Computed values

- Ba2SeF2 (space group I4/mmm, no. 139): r2SCAN electron effective mass 0.87 m_0
- MoCa3O6 (space group R-3, no. 148): r²SCAN+rVV10 electron effective mass 1.79 m_0